First-principles data

When an O atom (bonded to 3 In; 3.77 Å from the defect) at an O vacancy (charge +2; the missing O was bonded to 2 Ga and 3 Zn; nearest metals Zn at 2.1 Å, Ga at 2.2 Å, Zn at 2.4 Å, Zn at 2.4 Å and Ga at 2.8 Å) in a-InGaZnO4 at a low density of 5.53 g/cm³ is calculated with LAK on r²SCAN geometries (remark: such values missed their lab check; a learned potential made the glass; includes a lasting rearrangement of the glass), the electric quadrupole coupling constant C_Q of the O-17 nucleus is 3.96 MHz.
When the gas-phase reaction BMe2(nBu) → BHMe2 + C4H8 (C4H8: 1-butene) is calculated with PBE0-D3(BJ) (remark: the same calculation in ωB97M-V missed its lab check; the saddle lies below the separated products), the enthalpy of activation, ΔH‡, at T = 298 K for one step is 135.3 kJ/mol and the ΔS^‡ for one step at 298 K, 1 bar is -26 J/(mol K).
When the monoclinic polymorph of ZrO2 (space group P21/c) (εxx = εyy = 0% referred to the polar phase's (111) plane, this phase's own lowest-energy orientation) is calculated with r²SCAN+rVV10 (remark: not checked against measurements; the monoclinic phase is strongly distorted), the average low-frequency dielectric constant at constant strain is 26.5, the clamped out-of-plane static permittivity, long axis ≈55° and twofold axis ≈55° from the film normal, normal within its acute angle is 22.9, the mean electronic dielectric constant is 4.87, the ε_min^S (static, smallest principal value) is 17.0, the intermediate principal low-frequency dielectric constant at constant strain, ionic plus electronic is 24.8 and the ε_max^S (static, largest principal value) is 37.6.
When Ta(CH3)Cl4 on Al-terminated Al3Ta(110) is calculated with rev-vdW-DF2 (remark: this method missed its lab check), the formation energy relative to Ta(s), CH4(g), HCl(g) and H2(g) is -4.45 eV.
When Hf(OtBu)4 adsorbed on bare TiN(100) (coverage 0.56 per nm², intact) is calculated with rev-vdW-DF2, the closest bonding distance of adsorbate Hf to surface N is 2.01 angstrom.
When F at a substitutional site (F_C) in diamond (carbon) (1 × 10²⁰ cm⁻³ neutral defects, each with 1 unpaired spin) is calculated with HSE06 (partly with r²SCAN force constants) + T-matrix and Boltzmann transport (remark: the same calculation in r2SCAN missed its lab check; leaves out scattering by the defect's spin or reorientation; from a small supercell, whose images affect the defect strongly), the average inverse relaxation time for phonon-defect scattering at 4 THz (force-constant change ΔK only) is 0.49 ns⁻¹, the average inverse relaxation time for phonon-defect scattering at 6 THz (force-constant change ΔK only) is 2.9 ns⁻¹, the average inverse relaxation time for phonon-defect scattering at 8 THz (force-constant change ΔK only) is 13 ns⁻¹, the average inverse relaxation time for phonon-defect scattering at 12 THz (force-constant change ΔK only) is 250 ns⁻¹, the average inverse relaxation time for phonon-defect scattering at 16 THz (force-constant change ΔK only) is 140 ns⁻¹ and the average inverse relaxation time for phonon-defect scattering at 24 THz (force-constant change ΔK only) is 130 ns⁻¹.
When polar orthorhombic (Pca21) Hf0.5Zr0.5O2 with Nb on 6.25% of the cation sites and N on 3.12% of the anion sites (cell relaxed to zero stress, single Hf15Zr15Nb2O62N2 SQS, all units switched together through Pbcm, oxygen penetrating the cation planes) is calculated with DFT (r2SCAN) (remark: not checked against measurements), the switching barrier Eb is 156.9 meV per formula unit, the energy difference between the reversed and initial states at fixed dopant positions is 9.9 meV per formula unit and the ferroelectric polarization Ps along c, half of the total reversal 2P_s is 68.4 μC/cm².
We ran r²SCAN-D4//ωB97X-D3(BJ) on the Ir(CO)2 + H⁻ channel of DEA to gaseous IrH(CO)2 (remark: not checked against measurements; includes a large, rough spin-orbit shift) and found that its 0 K thermochemical limit for the reaction is 2.23 eV.
We ran ωB97X-D3(BJ) on gaseous CH2FO⁻ (singlet, anion of: fluoromethoxy radical) and found that its ZPE correction is 0.811 eV, its ω_min (harmonic) is 321 cm-1 and its highest vibrational frequency in the harmonic approximation is 2783 cm-1.
We ran DFT (LDA) on monoclinic (P21/c) Hf0.5Zr0.5O2 with Ba on 6.25% of the cation sites and compensating vacancies on 3.12% of the O sites (clamped to the polar phase's (001) plane at +2% biaxial strain, in its own lowest orientation, one quasi-random Hf15Zr15Ba2O62 cell) (remark: not checked against measurements) and found that its short lattice constant of the pseudocubic cell is 5.092 angstrom, its bpc (apc ≤ bpc ≤ cpc) is 5.107 angstrom and its long-axis lattice parameter of the pseudocubic cell is 5.345 angstrom.
When the band of the bend of OH bonded to Hf (one mode per cell) at the reacting site before the step O-H* + MoO2Cl2 → O-MoO2Cl* + HCl on hydroxylated monoclinic HfO2(-111), with 2.3 terminal OH and 2.3 bridging OH per nm² (1.3 nm² cell) is calculated with DFT (PBEsol) (remark: such values missed their lab check in r2SCAN+rVV10), the vibrational frequency in the harmonic approximation is 689 cm-1.
When gaseous MoCpMe (name: (cyclopentadienyl)(methyl)molybdenum) is calculated with ωB97M-V//ωB97X-D3(BJ) (remark: the singlet is spin-contaminated, so the true gap is probably about twice this), the S–T gap E_singlet − E_triplet (without ZPVE) is 0.22 eV.
We ran HSE06 on r²SCAN geometries on an O atom (of a hydroxyl; neighbours Ga at 1.83 Å (which has 4 O), In at 2.18 Å (5 O); H at 0.986 Å; 0.99 Å from the defect) at interstitial H (charge +1; as a hydroxyl; nearest metals Ga at 2.3 Å, Ga at 2.5 Å, Zn at 2.6 Å, In at 2.7 Å and Zn at 3.2 Å) in non-crystalline In–Ga–Zn oxide with [In]:[Ga]:[Zn] = 2:2:1 (remark: such values missed their lab check; a learned potential made the glass) and found that its electric quadrupole coupling constant C_Q of the O-17 nucleus is 6.23 MHz and its ηQ is 0.74.
When an isolated pair of neutral O and Zn atoms (lowest electronic state found, relative to the separate atoms) is calculated with scalar-relativistic CCSD(T) (remark: not checked against measurements), the interaction potential at an internuclear distance of 0.125 Å is 11407.6 eV, the interaction potential at an internuclear distance of 0.15 Å is 8210.2 eV, the interaction potential at an internuclear distance of 0.2 Å is 4650.7 eV, the interaction potential at an internuclear distance of 0.25 Å is 2906.3 eV, the interaction potential at an internuclear distance of 0.3 Å is 1958.5 eV and the interaction potential at an internuclear distance of 0.35 Å is 1352.9 eV.
We ran ωB97M-V/SMD//B3LYP-D4 on the reaction of HF with Ge(OH)3–SnH3 (model compound for GeSn) that cleaves the Ge–Sn linkage in aqueous solution (3 additional explicit H₂O, etchant at 1 mol L⁻¹, associative reaction path) (remark: this method missed its lab check; the change with temperature is unreliable) and found that its ΔG‡ at 80 °C (maximum rise in G from the reactants or any prior minimum) is 145.5 kJ/mol and its log10 of the per-bond transition state theory rate in s⁻¹ at 80 °C in 1 M etchant is -8.7.
We ran rev-vdW-DF2 on r²SCAN+rVV10 geometries on the reaction Si-Si + H2O → Si-OH + H-Si of one molecule with one Si-Si bond in amorphous Si:H at 10 at.% H concentration (cell composition H12Si108) (lowest of all such bonds tested) (remark: the same calculation in r2SCAN+rVV10 missed its lab check on reaction energies; a learned potential made the glass; some cells of the glass have a lower form; includes a settling of the glass itself) and found that its ΔEr with respect to the isolated gas molecule and the empty glass host (exothermic if < 0) is -1.71 eV.